{"compound": "YRe2", "space_group": "P63/mmc, #194", "method": "r²SCAN", "shortest Re–Re bond length [Å]": 2.64, "shortest Y–Re bond length [Å]": 3.14}
{"compound": "YCu3Pt4O12", "space_group": "Im-3, #204", "method": "r2SCAN+U", "shortest Cu–O bond length [Å]": 1.96, "shortest Pt–O bond length [Å]": 2.03, "shortest Y–O bond length [Å]": 2.58}
{"compound": "LiBiHfS4", "space_group": "Imma, #74", "method": "r²SCAN", "shortest Li–S bond length [Å]": 2.45, "shortest Hf–S bond length [Å]": 2.54, "shortest Bi–S bond length [Å]": 2.78}
{"compound": "Yb2SnGe2", "space_group": "P4/mbm", "method": "r²SCAN", "shortest Ge–Ge bond length [Å]": 2.50, "shortest Sn–Ge bond length [Å]": 2.93, "shortest Yb–Ge bond length [Å]": 3.01}
{"compound": "Ni2PdSe6", "space_group": "C2/m", "method": "r2SCAN+rVV10", "shortest Ni–Se bond length [Å]": 2.37, "shortest Pd–Se bond length [Å]": 2.50}
{"compound": "Co2Pd2Pt5", "space_group": "P-1", "method": "r²SCAN", "shortest Co–Co bond length [Å]": 2.64, "shortest Co–Pt bond length [Å]": 2.66, "shortest Pt–Pt bond length [Å]": 2.69, "shortest Pd–Pd bond length [Å]": 2.70}
{"compound": "Ba5Au2Ga2", "space_group": "Cmce", "method": "r²SCAN", "shortest Ga–Ga bond length [Å]": 2.48, "shortest Ba–Au bond length [Å]": 3.33, "shortest Ba–Ga bond length [Å]": 3.51}
{"compound": "MgCrN2", "space_group": "Pna21, #33", "method": "r²SCAN", "shortest Cr–N bond length [Å]": 1.84, "shortest Mg–N bond length [Å]": 2.07}